Crystal & Functional & Remark & Segregation energy from the energetically most favorable site in bulk aluminum (negative if exothermic) [eV] \\
\hline
Cu diffusion along the symmetrical [11̄0] tilt boundary (Σ = 3, (112) boundary plane) in face-centred cubic Al & r2SCAN meta-GGA & this method missed its lab check & -0.23 \\